Computed values

CeNi2Si2 (#139), (0 0 1) face / DFT (r2SCAN) / surface energy γ 1.75 J/m²
HgCdTe2 (I-42d), (001) surface / DFT (r2SCAN) / surface energy γ 0.24 J/m²
HgCd2S3 (Cc), (010) surface / DFT (r2SCAN) / surface energy γ 0.36 J/m²
Sn7RuW8O32 (C2), (001) surface / DFT (r2SCAN) (remark: may be polar) / surface energy γ 1.42 J/m²
delta-AuSn (P63/mmc), (11-24) surface / DFT (r2SCAN) / surface energy γ 0.71 J/m²
ScPd6Cu (#225), (1 0 0) face / DFT (r2SCAN) / surface energy γ 1.66 J/m²
Ta2Al3C4 (#194), (0001) face / DFT (r2SCAN) / surface energy γ 1.44 J/m²
La2Ir3Ge5 (Ibam), (130) surface / DFT (r2SCAN) / surface energy γ 1.24 J/m²
NbCo2B4 (#71), (0 1 5) face, spin polarisation off / DFT (r2SCAN) / surface energy γ 2.96 J/m²
MnCo7 (Fm-3m), (111) surface / DFT (r2SCAN) / surface energy γ 2.42 J/m²
Fe5Ni6Ge (#71), (1 2 3) face / DFT (r2SCAN) / surface energy γ 2.01 J/m²
La5Ge3 (#193), (10-10) face / DFT (r2SCAN) / surface energy γ 0.90 J/m²
Ga4GeS4 (Pa-3), (111) surface / DFT (r2SCAN) / surface energy γ 0.64 J/m²
La2Hg3O6 (R-3c), (10-11) surface / DFT (r2SCAN) / surface energy γ 0.54 J/m²
NaLuTe2 (R-3m), (10-17) surface / r2SCAN+rVV10 / surface energy γ 0.49 J/m²
Ca2FeSbO6 (#14), (1 1 -3) face / r2SCAN+U / surface energy γ 1.39 J/m²